HSE06 gives the neutral Ni vacancy (VNi) (11-fold site) in Ta2Ni5 [C2/c] (28-site supercell, μ_Ni at the Ni-rich limit) (remark: doubtful: it includes the strain energy of another functional's geometry) an E_form of 1.65 eV.
PBEsol predicts that a neutral Ga-on-Hf antisite in Hf3Rh2NiGa3 [P31m] (27-atom cell, from the pure elements) has an E_form of 1.34 eV.
r²SCAN predicts that neutral O in an interstitial position (O_i) in CoPdSb2 [P-3m1] (36 atoms per supercell, pure elements as reference) has an E_form of 0.47 eV.
optB88-vdW predicts that neutral H in an interstitial position (H_i) in Ca3Mg2Ag [C2/m] (36 atoms per supercell, pure elements as reference) (remark: doubtful: it includes the strain energy of another functional's geometry) has an E_form of -0.47 eV.
r2SCAN+SOC gives a neutral Hf interstitial (Hf_i) in Hf3C2Sb [P63/mmc] (36 atoms per supercell, pure elements as reference) (remark: doubtful: it includes the strain energy of another functional's geometry) an E_form of 4.75 eV.
HSE06 gives the neutral H vacancy (VH) in LiHSe [Cc] (72 atoms per supercell, pure elements as reference) an E_form of 1.15 eV.
PET-OMAD-S (machine-learned potential) predicts that neutral antisite Zr on the Al sublattice (ZrAl) in Zr2AlC [R-3m] (28 atoms per supercell, pure elements as reference) has an E_form of 1.00 eV.
PET-OMAD-S (machine-learned potential) gives neutral antisite In on the Pd sublattice (InPd) in HfPd4In3 [I4/mmm] (32 atoms per supercell, pure elements as reference) an E_form of 2.05 eV.
HSE06 predicts that the neutral Cd vacancy (VCd) in CsMg3CdAs3 [Pmm2] (32 atoms per supercell, pure elements as reference) (remark: doubtful: it includes the strain energy of another functional's geometry) has an E_form of 2.70 eV.
r²SCAN predicts that the neutral Ir vacancy (VIr) (site 3 of 5) in Nb5Ir7 [Pmm2] (24-site supercell, μ_Ir at the Ir-rich limit) has an E_form of 2.47 eV.
PET-OMat-S (machine-learned potential) gives the neutral C vacancy (VC) in SnSi3CGe3 [Pmm2] (32 atoms per supercell, pure elements as reference) an E_form of -0.11 eV.
vdW-DF2 predicts that neutral antisite vanadium on the Si sublattice (10-fold site) in V2WSi6 [C222] (36 atoms per supercell, pure elements as reference) (remark: doubtful: it includes the strain energy of another functional's geometry) has an E_form of 0.66 eV.
HSE06 gives a neutral Y interstitial in Y3ZrO [Pm-3m] (40-atom cell, from the pure elements) (remark: doubtful: it includes the strain energy of another functional's geometry) an E_form of 3.76 eV.
r²SCAN predicts that the neutral Au vacancy (VAu) (4-fold site) in SrAu6Ga4 [P-6m2] (33 atoms per supercell, pure elements as reference) has an E_form of 0.75 eV.
PET-OMat-S (machine-learned potential) predicts that neutral antisite Pt on the Au sublattice (PtAu) (site 2 of 2) in PtAu2Zn [I-4m2] (32 atoms per supercell, pure elements as reference) has an E_form of -0.04 eV.
PBEsol gives the neutral In vacancy (VIn) (next to 4 In and 8 Ir) in Ir5In3 [Cmmm] (32-site supercell, μ_In at the In-rich limit) an E_form of 2.19 eV.
HSE06 gives a neutral Se vacancy (site 3 of 3) in Zn7SSe6 [Imm2] (28-atom cell, from the pure elements) an E_form of 3.90 eV.
N12 predicts that the neutral S vacancy (VS) (next to 2 Hf and 1 Ti) in ordered Hf0.5Ti0.5S2 [P21/m] (36 atoms per supercell, pure elements as reference) (remark: doubtful: it includes the strain energy of another functional's geometry) has an E_form of 1.93 eV.
r²SCAN predicts that the neutral Mg vacancy (VMg) (site 2 of 3) in ordered SrMg2Sn0.5Ge1.5 [P-4m2] (30 atoms per supercell, pure elements as reference) has an E_form of 2.32 eV.
r²SCAN gives the neutral As vacancy (VAs) (site 1 of 3) in ordered Ga0.5Al0.5P0.125As0.875 [R3] (32 atoms per supercell, pure elements as reference) an E_form of 2.76 eV.
r²SCAN predicts that neutral Cu in an interstitial position (Cu_i) in Na3HgF6 [R3] (30 atoms per supercell, pure elements as reference) has an E_form of -5.61 eV.
r²SCAN predicts that neutral antisite Nb on the Mo sublattice (NbMo) in Nb3WMo2 [Cmmm] (24 atoms per supercell, pure elements as reference) has an E_form of 0.25 eV.
vdW-DF2 gives the neutral Te vacancy (VTe) in ordered Zr0.5Ti0.5Se1.5Te0.5 [P3m1] (54 atoms per supercell, pure elements as reference) (remark: doubtful: it includes the strain energy of another functional's geometry) an E_form of 1.23 eV.
SCAN+rVV10 gives a neutral Ge vacancy (site 3 of 3) in IrGe2 [C2/m] (36-atom cell, Ge-rich) (remark: doubtful: it includes the strain energy of another functional's geometry) an E_form of 2.27 eV.